Computed values

Calculations on the (110) face of Fe4CoB3 (space group I4/mcm) with DFT (PBEsol) yield a surface energy per unit area of 3.32 J/m2.